Relaxed structures from a DFT study of N on O's site in a stack of amorphous HfO2 between Pt(111) electrodes

They can include metastable forms and reference structures, such as a clean host or a free molecule. Learned potentials proposed many of the starting structures, and made any amorphous part.

A periodic cell (Hf46NO91Pt75), relaxed in r2SCAN:
213
Lattice="10.0476 0 0 0.3865 10.0402 0 -0.5314 -0.224 28.2501" pbc="T T T"
Pt 9.03 7.297 0.035
Pt 7.061 9.308 0.021
Pt 9.792 9.919 0.011
Pt 4.575 1.181 0.12
Pt 5.392 3.784 0.117
Pt 3.565 5.834 0.146
Pt 6.264 6.411 0.08
Pt 8.959 1.489 2.236
Pt 9.769 4.16 2.164
Pt 5.859 8.155 2.246
Pt 6.247 0.843 2.274
Pt 1.564 2.101 2.306
Pt 7.046 3.524 2.258
Pt 7.813 6.158 2.28
Pt 0.473 6.801 2.344
Pt 8.547 8.851 2.288
Pt 3.483 0.086 2.351
Pt 4.249 2.796 2.39
Pt 2.369 4.791 2.352
Pt 5.073 5.48 2.411
Pt 3.141 7.499 2.36
Pt 1.202 9.462 2.365
Pt 7.815 0.365 4.535
Pt 5.879 2.375 4.512
Pt 8.592 3.076 4.485
Pt 6.662 5.058 4.547
Pt 5.476 9.716 4.502
Pt 0.424 1.081 4.583
Pt 3.115 1.726 4.591
Pt 1.193 3.798 4.567
Pt 3.889 4.435 4.624
Pt 9.344 5.733 4.597
Pt 4.688 7.09 4.613
Pt 7.411 7.716 4.56
Pt 10.081 8.403 4.645
Pt 1.953 6.449 4.702
Pt 2.699 9.072 4.669
Pt 4.744 1.248 6.714
Pt 5.52 3.938 6.741
Pt 7.458 1.959 6.756
Pt 2.753 3.351 6.821
Pt 8.197 4.669 6.838
Pt 6.255 6.634 6.832
Pt 4.332 8.664 6.843
Pt 7.08 9.32 6.792
Pt 9.364 -0.004 6.906
Pt 1.987 0.655 6.863
Pt 0.058 2.694 6.853
Pt 3.542 6.019 6.918
Pt 8.963 7.358 6.901
Pt 0.815 5.346 7.018
Pt 1.562 8.028 7.084
Pt 4.372 2.796 8.955
Pt 3.642 0.243 9.089
Pt 6.304 0.849 9.071
Pt 1.664 2.295 9.119
Pt 7.085 3.474 9.103
Pt 5.229 5.475 9.066
Pt 5.938 8.256 9.148
Pt 8.965 1.561 9.231
Pt 2.393 4.961 9.187
Pt 7.83 6.305 9.172
Pt 3.216 7.669 9.208
Pt 9.697 4.246 9.283
Pt 1.282 9.731 9.331
Pt 0.426 6.999 9.38
Pt 8.592 8.965 9.378
O 5.296 4.738 11.102
O 2.809 5.043 11.209
O 9.282 4.287 11.333
O 3.256 7.838 11.294
O 0.985 0.188 11.465
Hf 3.844 3.162 11.502
O 10.017 6.835 11.526
Hf 4.861 6.705 11.605
Hf 8.978 0.866 11.836
Hf 7.188 4.135 11.82
O 3.732 1.014 11.924
Hf 7.974 8.024 12.003
Hf 1.411 8.217 12.062
O 5.852 8.37 12.119
O 7.14 0.035 12.162
Hf 0.968 4.943 12.213
O 7.083 6.142 12.304
O 7.946 2.441 12.577
O 2.157 3.146 12.642
O 5.393 2.96 12.776
O 9.658 9.036 12.932
Hf 5.244 0.185 13.074
Hf 2.034 1.161 13.279
O 0.083 1.707 13.31
O 1.877 6.521 13.283
O 4.704 6.322 13.6
O 2.275 9.061 13.723
O 0.016 4.509 13.982
O 7.093 4.28 14.108
O 7.81 7.824 14.075
O 3.909 1.529 14.353
Hf 8.778 2.8 14.446
Hf 6.66 6.265 14.545
O 6.423 1.007 14.638
Hf 3.282 7.435 14.615
O 4.712 9.074 14.558
Hf 5.548 2.775 14.856
Hf 9.376 8.851 15.126
O 8.89 0.921 15.383
O 1.767 1.191 15.362
O 0.374 7.19 15.439
Hf 0.776 5.34 15.736
O 2.74 5.677 15.755
Hf 3.49 0.244 16.075
O 5.383 6.865 16.088
O 7.306 2.848 16.155
O 9.803 3.377 16.184
O 7.852 6.052 16.194
O 5.111 4.173 16.482
O 3.108 8.275 16.5
O 7.901 8.857 16.494
O 4.888 1.649 16.634
O 0.476 9.348 16.784
Hf 6.985 0.787 16.862
Hf 0.364 1.396 16.91
Hf 8.228 4.44 17.344
Hf 4.072 5.822 17.38
O 2.083 0.478 17.721
N 5.927 4.601 17.689
O 0.22 5.275 17.713
Hf 6.744 7.588 17.684
O 5.829 9.473 17.747
O 8.679 1.156 17.946
Hf 1.704 8.437 18.037
O 3.149 4.094 18.237
Hf 4.756 2.839 18.343
O 0.858 2.684 18.622
O 2.468 6.516 18.635
O 6.494 1.662 18.805
O 5.025 6.988 18.794
O 7.719 6.101 18.889
O 8.226 3.696 19.158
O 4.033 1.198 19.264
Hf 1.393 4.614 19.372
O 0.307 7.971 19.538
O 7.427 8.5 19.489
Hf 2.099 1.339 19.671
O 2.764 8.946 19.699
Hf 5.712 0.044 19.929
O 0.218 0.511 19.947
Hf 8.577 1.811 19.909
Hf 6.623 4.695 20.147
O 4.939 3.619 20.259
Hf 3.681 7.164 20.378
Hf 8.743 7.239 20.469
O 2.276 3.051 20.778
O 0.006 5.369 20.812
O 7.4 0.672 21.049
O 2.566 5.507 21.036
O 5.068 8.583 21.2
Hf 1.222 9.068 21.226
O 7.348 3.233 21.344
O 5.074 5.874 21.336
O 9.711 2.532 21.518
O 2.299 0.558 21.638
O 5.011 1.075 21.635
O 7.613 5.784 21.561
Hf 3.792 3.991 21.997
O 0.03 7.685 22.099
O 2.635 7.812 22.123
O 7.773 8.279 22.223
Hf 8.942 4.255 22.374
Hf 6.176 7.16 22.465
Hf 6.609 1.788 22.707
O 0.08 0.095 22.784
Hf 1.145 1.928 22.755
Hf 1.349 6.15 22.787
Hf 3.879 -0.133 22.86
O 0.933 4.094 23.036
O 5.486 3.567 23.187
O 2.99 2.603 23.324
O 3.04 5.248 23.715
O 9.38 5.779 23.68
O 5.168 8.312 23.812
Hf 9.161 8.839 23.751
O 7.79 0.598 23.937
O 8.009 3.166 23.904
O 5.154 0.925 24.062
O 6.28 6.037 24.101
O 2.495 0.032 24.354
O 0.904 7.556 24.585
O 0.676 2.308 24.757
Hf 2.314 3.774 24.939
Hf 6.149 4.264 25.054
O 8.058 7.74 25.154
Hf 8.869 1.716 25.339
O -0.362 -0.15 25.455
O 4.271 3.284 25.648
Hf 9.358 6.164 25.632
Hf 5.836 7.613 25.582
Hf 1.933 8.967 25.646
O 0.984 4.988 25.936
Hf 5.059 1.318 25.972
O 6.817 2.239 26.015
O 7.961 4.752 26.038
O 3.788 8.131 26.165
O 6.244 9.488 26.283
O 5.435 5.782 26.361
Pt -0.401 2.261 28.008
Pt 7.889 4.434 28.127
Pt 0.496 4.947 28.108
Pt 1.456 0.279 28.156
Pt 6.995 1.803 28.222
Pt 2.21 2.905 28.195
Pt 1.07 7.664 28.187
Pt 3.743 8.274 28.228

A periodic cell (Hf46NO91Pt75), relaxed in r2SCAN:
213
Lattice="10.0476 0 0 0.3865 10.0402 0 -0.5314 -0.224 28.2501" pbc="T T T"
Pt 9.011 7.351 0.049
Pt 4.26 8.535 0.015
Pt 7.037 9.358 0.038
Pt 4.563 1.218 0.15
Pt 5.369 3.823 0.113
Pt 6.251 6.447 0.101
Pt 3.553 5.877 0.163
Pt 8.929 1.507 2.232
Pt 9.74 4.181 2.183
Pt 6.23 0.868 2.285
Pt 1.536 2.118 2.333
Pt 7.02 3.544 2.258
Pt 7.793 6.176 2.287
Pt 0.45 6.816 2.336
Pt 5.842 8.172 2.263
Pt 8.526 8.874 2.286
Pt 3.465 0.1 2.365
Pt 4.233 2.819 2.402
Pt 2.344 4.808 2.359
Pt 5.052 5.496 2.422
Pt 3.122 7.512 2.385
Pt 1.175 9.482 2.369
Pt 7.781 0.357 4.533
Pt 5.85 2.381 4.519
Pt 8.56 3.068 4.487
Pt 5.451 9.717 4.508
Pt 0.391 1.071 4.586
Pt 3.089 1.723 4.592
Pt 1.162 3.79 4.576
Pt 3.862 4.432 4.63
Pt 6.634 5.058 4.554
Pt 9.317 5.729 4.591
Pt 4.667 7.085 4.629
Pt 7.384 7.711 4.56
Pt 10.056 8.393 4.634
Pt 1.928 6.439 4.691
Pt 2.679 9.069 4.664
Pt 4.712 1.23 6.717
Pt 7.418 1.93 6.749
Pt 5.483 3.924 6.746
Pt 2.719 3.321 6.813
Pt 8.163 4.64 6.827
Pt 6.217 6.614 6.846
Pt 4.3 8.648 6.843
Pt 7.037 9.295 6.789
Pt 9.323 -0.035 6.881
Pt 1.96 0.626 6.854
Pt 0.022 2.662 6.851
Pt 3.513 5.994 6.916
Pt 8.925 7.329 6.884
Pt 0.784 5.32 7
Pt 1.534 7.997 7.049
Pt 4.333 2.758 8.948
Pt 3.603 0.198 9.098
Pt 6.262 0.81 9.084
Pt 1.623 2.237 9.098
Pt 7.037 3.425 9.073
Pt 5.189 5.435 9.094
Pt 5.903 8.229 9.145
Pt 8.91 1.5 9.213
Pt 2.373 4.895 9.153
Pt 7.77 6.247 9.15
Pt 3.19 7.607 9.169
Pt 9.65 4.172 9.253
Pt 0.355 6.91 9.34
Pt 8.536 8.908 9.329
Pt 1.224 9.667 9.257
O 5.296 4.696 11.109
O 2.811 4.907 11.138
O 3.266 7.748 11.211
O 0.914 0.073 11.294
O 9.267 4.214 11.281
O 9.918 6.78 11.44
Hf 3.884 3.043 11.52
Hf 4.838 6.625 11.774
Hf 8.999 0.759 11.87
O 3.757 0.935 11.94
Hf 7.192 4.033 11.865
Hf 1.37 8.126 11.921
Hf 7.955 7.907 12.15
O 5.862 8.307 12.075
O 7.162 -0.068 12.199
Hf 0.988 4.814 12.161
O 7.015 6.042 12.394
O 8.028 2.338 12.577
O 2.198 3.066 12.633
O 5.489 2.846 12.712
O 9.666 8.928 12.928
O 1.858 6.435 13.091
Hf 5.284 0.116 13.159
O 0.172 1.578 13.302
Hf 2.136 1.075 13.365
O 2.205 9.023 13.545
O 4.619 6.421 13.713
O 0.062 4.425 13.909
O 7.231 4.12 14.002
O 7.807 7.696 14.182
O 4.024 1.507 14.363
Hf 8.887 2.757 14.472
O 4.589 9.013 14.521
Hf 3.02 7.442 14.586
Hf 6.701 5.996 14.709
O 6.387 0.746 14.785
Hf 5.613 2.817 14.864
O 0.659 7.293 15.228
Hf 9.414 8.81 15.153
O 8.959 0.835 15.366
O 1.93 1.005 15.372
O 5.1 4.548 15.628
Hf 0.625 5.359 15.697
O 2.633 5.667 15.743
O 8.358 5.621 15.941
O 7.417 2.782 16.081
Hf 3.787 0.156 16.17
O -0.049 3.267 16.16
O 5.801 6.831 16.327
O 3.288 8.092 16.53
O 4.982 1.83 16.681
O 8.064 8.807 16.659
Hf 7.117 0.809 16.839
O 0.572 9.284 16.796
Hf 0.572 1.337 16.874
Hf 4.141 5.769 17.163
Hf 8.364 4.344 17.553
O 5.763 9.476 17.552
O 2.266 0.29 17.718
O 0.407 5.345 17.684
Hf 6.806 7.714 17.83
O 8.852 1.289 17.911
Hf 1.82 8.367 18.024
O 3.422 4.167 18.12
N 6.431 4.22 18.223
O 1.423 2.578 18.36
Hf 4.947 2.876 18.453
O 2.597 6.524 18.624
O 6.67 1.502 18.847
O 7.993 6.197 18.852
O 5.196 6.695 18.931
O 9.313 3.68 19.239
O 4.198 1.162 19.336
Hf 1.342 4.481 19.308
Hf 2.261 1.231 19.647
O 0.368 8.069 19.572
O 7.393 8.559 19.638
O 2.807 8.939 19.739
Hf 8.632 1.86 19.899
Hf 5.787 0.121 20.138
O 0.291 0.661 20.061
Hf 6.386 4.99 20.118
O 4.85 3.673 20.36
Hf 3.673 7.112 20.36
Hf 8.809 7.293 20.49
O 2.156 2.956 20.826
O 0.063 5.509 20.937
O 2.555 5.438 20.975
O 7.355 3.417 21.127
O 7.453 0.776 21.172
O 5.055 8.65 21.271
Hf 1.267 9.096 21.262
O 4.995 5.94 21.491
O 7.588 5.955 21.55
O 2.377 0.526 21.705
O 5.053 1.202 21.722
O 9.528 2.498 21.734
Hf 3.748 4.009 22.03
O 2.591 7.735 22.087
O 0.006 7.78 22.154
Hf 8.903 4.346 22.296
O 7.749 8.434 22.366
Hf 6.173 7.277 22.51
Hf 1.145 1.961 22.691
Hf 6.702 1.957 22.704
Hf 1.316 6.157 22.689
O 0.185 0.099 22.887
Hf 3.941 -0.004 22.956
O 0.926 4.121 23.026
O 5.478 3.667 23.19
O 2.997 2.607 23.362
O 2.996 5.288 23.715
O 9.369 5.818 23.683
Hf 9.166 8.938 23.795
O 7.915 3.338 23.916
O 5.154 8.397 23.887
O 7.881 0.754 23.955
O 5.291 1.032 24.099
O 6.291 6.132 24.146
O 2.622 0.117 24.514
O 0.669 2.373 24.742
O 0.854 7.643 24.663
Hf 2.277 3.829 24.91
Hf 6.16 4.335 25.032
O 8.062 7.815 25.234
Hf 8.888 1.828 25.359
O -0.369 -0.045 25.57
Hf 9.369 6.23 25.593
Hf 5.844 7.669 25.625
O 4.256 3.352 25.669
Hf 1.93 9.034 25.683
Hf 5.03 1.402 25.979
O 0.968 5.022 25.997
O 6.818 2.293 26.076
O 7.973 4.804 26.073
O 3.758 8.138 26.228
O 6.204 9.56 26.322
O 5.437 5.832 26.394
Pt -0.406 2.32 28.062
Pt 7.879 4.497 28.136
Pt 0.488 4.999 28.119
Pt 1.445 0.323 28.203
Pt 6.981 1.867 28.216
Pt 2.196 2.943 28.246
Pt 1.056 7.711 28.226
Pt 9.246 9.749 28.243

A periodic cell (Hf46NO91Pt75), relaxed in r2SCAN:
213
Lattice="10.0476 0 0 0.3865 10.0402 0 -0.5314 -0.224 28.2501" pbc="T T T"
Pt 2.719 3.131 0.009
Pt 9.013 7.318 0.047
Pt 4.262 8.508 -0.001
Pt 7.039 9.322 0.039
Pt 9.776 9.934 0.002
Pt 4.558 1.185 0.142
Pt 5.364 3.793 0.093
Pt 6.247 6.424 0.089
Pt 3.549 5.851 0.161
Pt 8.932 1.489 2.238
Pt 7.021 3.53 2.244
Pt 9.748 4.164 2.186
Pt 6.23 0.851 2.279
Pt 1.538 2.103 2.336
Pt 7.794 6.161 2.285
Pt 0.451 6.804 2.346
Pt 5.84 8.159 2.259
Pt 8.529 8.855 2.29
Pt 3.463 0.091 2.368
Pt 4.236 2.805 2.397
Pt 2.349 4.799 2.367
Pt 5.053 5.482 2.413
Pt 3.123 7.504 2.38
Pt 1.178 9.467 2.375
Pt 7.786 0.357 4.532
Pt 5.855 2.376 4.51
Pt 8.563 3.07 4.485
Pt 6.639 5.055 4.545
Pt 5.453 9.715 4.509
Pt 0.397 1.076 4.594
Pt 3.093 1.727 4.599
Pt 1.165 3.793 4.584
Pt 3.866 4.432 4.632
Pt 9.322 5.73 4.599
Pt 4.668 7.083 4.623
Pt 7.389 7.71 4.557
Pt 10.06 8.396 4.644
Pt 1.931 6.442 4.702
Pt 2.68 9.072 4.676
Pt 4.715 1.24 6.719
Pt 7.428 1.941 6.748
Pt 5.494 3.927 6.735
Pt 2.722 3.342 6.826
Pt 8.174 4.653 6.832
Pt 6.226 6.624 6.835
Pt 4.303 8.659 6.848
Pt 7.044 9.306 6.784
Pt 9.331 -0.017 6.892
Pt 1.962 0.644 6.869
Pt 0.029 2.682 6.864
Pt 3.514 6.01 6.922
Pt 8.933 7.342 6.892
Pt 0.788 5.334 7.027
Pt 1.534 8.015 7.064
Pt 4.341 2.782 8.95
Pt 3.608 0.23 9.105
Pt 6.269 0.836 9.077
Pt 1.635 2.271 9.117
Pt 7.058 3.452 9.074
Pt 5.195 5.447 9.061
Pt 5.903 8.25 9.139
Pt 8.921 1.532 9.216
Pt 2.37 4.936 9.188
Pt 7.786 6.274 9.151
Pt 3.18 7.649 9.183
Pt 9.669 4.213 9.298
Pt 8.542 8.935 9.327
Pt 1.232 9.704 9.29
Pt 0.37 6.954 9.366
O 5.297 4.734 11.062
O 2.809 5.012 11.184
O 3.231 7.818 11.233
O 0.923 0.113 11.34
O 9.292 4.274 11.339
Hf 3.865 3.123 11.523
O 9.979 6.828 11.478
Hf 4.852 6.701 11.646
Hf 8.991 0.823 11.864
O 3.747 1.018 11.938
Hf 7.194 4.104 11.86
Hf 1.387 8.188 12.038
O 5.85 8.384 12.034
Hf 7.945 7.974 12.139
O 7.159 -0.006 12.168
Hf 0.995 4.907 12.242
O 7.002 6.117 12.303
O 7.987 2.392 12.575
O 5.469 2.962 12.723
O 2.197 3.144 12.659
O 9.653 8.995 12.955
Hf 5.276 0.179 13.136
O 1.856 6.52 13.238
O 0.149 1.67 13.279
Hf 2.106 1.152 13.385
O 4.638 6.457 13.591
O 2.204 9.077 13.673
O 7.289 4.254 14.013
O 0.112 4.482 14.008
O 7.754 7.758 14.14
O 3.995 1.541 14.354
Hf 8.868 2.812 14.453
O 4.642 9.078 14.505
Hf 6.528 6.104 14.644
Hf 3.193 7.49 14.64
O 6.403 0.861 14.728
Hf 5.58 2.868 14.841
Hf 9.388 8.848 15.16
O 8.943 0.922 15.367
O 1.856 1.218 15.389
O 0.4 7.192 15.432
O 5.078 4.626 15.513
Hf 0.788 5.337 15.812
O 2.719 5.762 15.829
O 7.336 2.871 16.094
Hf 3.713 0.233 16.169
O 9.836 3.379 16.213
O 5.447 7.013 16.164
O 7.816 6.011 16.251
O 3.124 8.377 16.464
O 7.998 8.891 16.58
O 4.921 1.915 16.658
Hf 7.019 0.836 16.819
O 0.53 9.362 16.795
Hf 0.453 1.405 16.91
Hf 4.3 5.64 17.282
Hf 8.139 4.402 17.427
O 5.744 9.551 17.435
O 2.167 0.482 17.741
Hf 6.792 7.625 17.651
O 0.269 5.285 17.766
O 8.736 1.26 17.918
Hf 1.78 8.418 18.013
N 6.035 4.454 18.068
O 3.234 4.033 18.178
Hf 4.843 2.827 18.494
O 0.963 2.681 18.62
O 2.571 6.494 18.596
O 6.568 1.588 18.848
O 5.105 6.939 18.765
O 7.856 6.217 18.887
O 8.403 3.772 19.287
Hf 1.465 4.612 19.327
O 4.104 1.101 19.351
O 0.352 7.993 19.542
O 7.406 8.599 19.461
Hf 2.154 1.309 19.677
O 2.795 8.927 19.701
Hf 8.611 1.833 19.894
O 0.256 0.541 19.984
Hf 5.763 0.081 20.063
Hf 6.595 4.75 20.11
Hf 3.735 7.136 20.311
O 4.96 3.553 20.411
Hf 8.743 7.309 20.418
O 2.293 3.004 20.837
O 0.131 5.408 20.89
O 2.649 5.466 20.994
O 7.451 0.725 21.121
O 5.084 8.581 21.227
Hf 1.254 9.059 21.225
O 5.122 5.881 21.336
O 7.333 3.283 21.386
O 7.685 5.862 21.536
O 9.708 2.542 21.551
O 2.339 0.526 21.67
O 5.053 1.079 21.724
Hf 3.808 3.976 22.031
O 0.023 7.714 22.111
O 2.632 7.756 22.081
Hf 8.944 4.279 22.325
O 7.76 8.354 22.255
Hf 6.212 7.159 22.468
Hf 6.66 1.841 22.743
Hf 1.169 1.933 22.736
Hf 1.353 6.132 22.654
O 0.119 0.094 22.816
Hf 3.905 -0.139 22.894
O 0.955 4.089 23.068
O 5.489 3.571 23.271
O 3.012 2.587 23.374
O 3.035 5.267 23.707
O 9.389 5.776 23.675
Hf 9.177 8.871 23.744
O 5.167 8.289 23.834
O 8.019 3.212 23.944
O 7.831 0.642 23.971
O 5.189 0.912 24.111
O 6.329 6.045 24.12
O 2.528 0.021 24.396
O 0.869 7.582 24.624
O 0.692 2.318 24.768
Hf 2.297 3.814 24.906
Hf 6.175 4.28 25.074
O 8.061 7.767 25.184
Hf 8.891 1.756 25.346
O -0.352 -0.12 25.514
Hf 9.382 6.188 25.579
Hf 5.872 7.63 25.583
O 4.264 3.314 25.716
Hf 1.925 8.973 25.654
Hf 5.039 1.344 25.98
O 0.977 4.99 26.006
O 6.821 2.245 26.061
O 7.984 4.774 26.081
O 3.781 8.137 26.209
O 6.229 9.507 26.319
O 5.443 5.814 26.376
Pt -0.413 2.278 28.055
Pt 7.873 4.463 28.14
Pt 0.481 4.962 28.126
Pt 1.441 0.286 28.191
Pt 6.981 1.828 28.217
Pt 1.058 7.676 28.223

A periodic cell (Hf46NO91Pt75), relaxed in r2SCAN:
213
Lattice="10.0476 0 0 0.3865 10.0402 0 -0.5314 -0.224 28.2501" pbc="T T T"
Pt 2.723 3.145 0.013
Pt 4.265 8.52 0.005
Pt 7.041 9.335 0.047
Pt 9.778 9.95 0.007
Pt 4.56 1.196 0.149
Pt 5.366 3.804 0.095
Pt 6.247 6.436 0.094
Pt 9.015 7.333 0.052
Pt 3.553 5.864 0.162
Pt 8.927 1.494 2.243
Pt 7.014 3.536 2.248
Pt 9.742 4.17 2.19
Pt 6.228 0.857 2.286
Pt 1.534 2.107 2.34
Pt 7.791 6.167 2.286
Pt 0.449 6.808 2.344
Pt 5.838 8.164 2.264
Pt 8.526 8.86 2.296
Pt 3.462 0.095 2.37
Pt 4.233 2.811 2.401
Pt 2.344 4.803 2.366
Pt 5.05 5.488 2.416
Pt 3.122 7.508 2.382
Pt 1.175 9.471 2.377
Pt 7.777 0.354 4.538
Pt 5.847 2.379 4.516
Pt 8.555 3.069 4.486
Pt 6.631 5.056 4.548
Pt 5.447 9.715 4.512
Pt 0.389 1.074 4.594
Pt 3.087 1.726 4.599
Pt 1.158 3.792 4.582
Pt 3.858 4.433 4.632
Pt 9.315 5.73 4.597
Pt 4.662 7.083 4.629
Pt 7.381 7.708 4.562
Pt 10.055 8.395 4.643
Pt 1.924 6.44 4.699
Pt 2.676 9.07 4.674
Pt 4.708 1.236 6.721
Pt 7.416 1.939 6.747
Pt 5.481 3.931 6.74
Pt 2.713 3.337 6.821
Pt 8.163 4.652 6.828
Pt 6.214 6.621 6.844
Pt 4.294 8.656 6.85
Pt 7.033 9.301 6.791
Pt 9.321 -0.023 6.888
Pt 1.956 0.639 6.865
Pt 0.019 2.677 6.858
Pt 3.506 6.005 6.923
Pt 8.923 7.339 6.89
Pt 0.78 5.331 7.018
Pt 1.527 8.009 7.06
Pt 4.331 2.779 8.944
Pt 3.597 0.223 9.109
Pt 6.259 0.833 9.082
Pt 1.623 2.264 9.11
Pt 7.04 3.448 9.065
Pt 5.183 5.452 9.083
Pt 5.896 8.252 9.145
Pt 8.91 1.526 9.207
Pt 2.363 4.927 9.178
Pt 7.767 6.269 9.153
Pt 3.179 7.635 9.178
Pt 9.653 4.202 9.278
Pt 8.533 8.932 9.325
Pt 1.223 9.695 9.275
Pt 0.351 6.941 9.357
O 5.281 4.722 11.088
O 2.804 4.972 11.172
O 3.232 7.794 11.219
O 0.91 0.1 11.32
O 9.266 4.254 11.311
Hf 3.854 3.081 11.509
O 9.921 6.815 11.457
Hf 4.808 6.657 11.74
Hf 7.178 4.064 11.848
Hf 8.976 0.786 11.856
O 3.728 0.967 11.93
Hf 1.359 8.159 11.978
O 5.838 8.34 12.042
Hf 7.936 7.942 12.142
O 7.14 -0.04 12.178
Hf 0.979 4.857 12.209
O 6.989 6.077 12.375
O 7.998 2.362 12.552
O 2.171 3.098 12.626
O 5.462 2.883 12.691
O 9.645 8.97 12.939
Hf 5.255 0.142 13.14
O 1.835 6.48 13.153
O 0.138 1.625 13.287
Hf 2.096 1.108 13.364
O 2.173 9.052 13.614
O 4.598 6.466 13.675
O 7.236 4.153 13.978
O 0.085 4.461 13.972
O 7.784 7.745 14.157
O 3.98 1.538 14.344
Hf 8.87 2.79 14.448
O 4.587 9.059 14.512
Hf 3.046 7.458 14.638
O 6.375 0.82 14.748
Hf 6.652 6.045 14.656
Hf 5.575 2.847 14.823
Hf 9.406 8.844 15.163
O 0.607 7.295 15.335
O 8.933 0.887 15.371
O 1.865 1.116 15.38
O 5.082 4.607 15.514
Hf 0.648 5.369 15.797
O 2.65 5.718 15.84
O 8.254 5.715 15.948
Hf 3.708 0.229 16.149
O 7.349 2.838 16.085
O -0.148 3.31 16.184
O 5.714 6.913 16.245
O 3.205 8.292 16.503
O 8.02 8.861 16.608
O 4.925 1.897 16.656
Hf 7.045 0.832 16.818
O 0.535 9.35 16.83
Hf 0.481 1.392 16.914
Hf 4.303 5.66 17.238
Hf 8.16 4.346 17.43
O 5.758 9.57 17.511
O 2.202 0.459 17.74
O 0.289 5.261 17.774
Hf 6.755 7.751 17.781
O 8.757 1.301 17.917
Hf 1.814 8.414 18.021
N 6.097 4.452 18.05
O 3.288 4.074 18.177
Hf 4.875 2.846 18.476
O 1.03 2.679 18.595
O 2.567 6.497 18.626
O 7.888 6.266 18.823
O 5.093 6.931 18.783
O 6.596 1.6 18.859
O 8.459 3.797 19.322
Hf 1.5 4.62 19.321
O 4.126 1.143 19.363
O 0.377 8.014 19.549
O 7.42 8.633 19.569
Hf 2.177 1.313 19.679
O 2.813 8.943 19.715
Hf 8.622 1.851 19.91
O 0.266 0.565 19.993
Hf 5.768 0.137 20.115
Hf 6.608 4.775 20.102
Hf 3.737 7.144 20.336
O 4.974 3.59 20.393
Hf 8.784 7.306 20.424
O 2.307 3.014 20.837
O 0.151 5.436 20.893
O 2.666 5.471 21.014
O 7.459 0.765 21.159
O 5.09 8.618 21.247
Hf 1.267 9.079 21.235
O 5.143 5.905 21.341
O 7.333 3.316 21.395
O 7.699 5.889 21.521
O 9.715 2.56 21.562
O 2.352 0.542 21.681
O 5.052 1.138 21.749
Hf 3.827 3.984 22.034
O 0.036 7.735 22.119
O 2.639 7.769 22.093
Hf 8.956 4.302 22.321
O 7.778 8.377 22.301
Hf 6.227 7.191 22.475
Hf 1.18 1.953 22.741
Hf 1.366 6.146 22.666
O 0.132 0.114 22.826
Hf 6.68 1.877 22.774
Hf 3.916 -0.106 22.918
O 0.966 4.105 23.072
O 5.499 3.599 23.285
O 3.026 2.6 23.379
O 3.05 5.278 23.713
O 9.399 5.796 23.677
O 5.175 8.312 23.846
Hf 9.192 8.893 23.762
O 8.037 3.235 23.947
O 7.85 0.665 23.995
O 5.211 0.933 24.128
O 6.35 6.072 24.124
O 2.54 0.042 24.413
O 0.881 7.6 24.633
O 0.709 2.336 24.774
Hf 2.311 3.829 24.913
Hf 6.183 4.309 25.087
O 8.08 7.787 25.209
Hf 8.91 1.78 25.36
O -0.332 -0.097 25.531
Hf 9.394 6.204 25.584
Hf 5.887 7.651 25.591
O 4.273 3.333 25.727
Hf 1.937 8.986 25.668
Hf 5.055 1.367 25.998
O 0.988 5.004 26.007
O 6.834 2.273 26.066
O 7.993 4.794 26.087
O 3.794 8.153 26.216
O 6.239 9.527 26.328
O 5.445 5.835 26.376
Pt -0.408 2.296 28.063
Pt 7.877 4.48 28.146
Pt 0.487 4.978 28.129
Pt 1.443 0.3 28.201
Pt 6.988 1.845 28.223
Pt 1.059 7.69 28.223
